DFT results

| crystal | symmetry | system | method | result |
|---|---|---|---|---|
| Cs2ThI6 | P-3m1 | - | r²SCAN+D4 | V/N 48 Å³/atom |
| HfMo2N3 | P6322 | - | PBEsol | formation energy -0.9 eV per atom |
| TaRh$_5$Ga$_4$ | #123 | In$_{\mathrm{Ga}}$ center (site 2 of 2), site fraction 1/16 | PBEsol | density of states N(E) averaged over approximately E$_F$ ± 0.4 eV 0.388 states/eV per atom |
| keatite (SiO2) | P43212 | Ga substituting for Si (site 1 of 2), 1 in 12 | SevenNet-l3i5 (machine-learned potential) | substitutional energy 5.2 eV |
| In5P2AsSb2 | F222 | Fe substituting for In (next to 4 Sb), 1 in 15 | HISS | calculated largest gap near E$_F$ 0.359 eV; calculated occupied-unoccupied gap 0.000 eV; net magnetic moment of the simulation cell (spin only) 3 Bohr magnetons; largest on-site spin moment 3.420 Bohr magnetons |
| GaMoO$_4$F | #129 | (100) facet, 13.6 Å slab | HSE06 | calculated min. direct gap 4.631 eV |
| FePt$_2$Ni | #123 | - | N12 | density of states N(E) averaged over approximately E$_F$ ± 0.4 eV 1.047 states/eV per atom; spin polarization near the Fermi level -52.20 %; largest on-site spin moment 2.963 Bohr magnetons |
| CoNiAs | Pnma | - | MACE-MPA-0 (machine-learned potential) | bulk modulus B$_0$ 181 GPa |
| SrMoF6 | Fm-3m | (110) surface, 9.2 Å film | PBEsol | calculated bandgap 0.0 eV |
| ε-HFeO2 | Pmn21 | (100) surface, 8.3 Å film | r2SCAN | EA 5.3 eV |
| Au$_7$Al$_3$ | #186 | Vac$_{\mathrm{Au}}^{0}$ center (7-fold site), 40-atom simulation cell | PBEsol | density of states N(E) averaged over approximately E$_F$ ± 0.4 eV 0.290 states/eV per atom |
| ZrAuZn$_2$ | #216 | Ni$_{\mathrm{Zn}}$ center (next to 4 Au and 4 Zn), site fraction 1/16 | r2SCAN | substitutional energy -0.1 eV |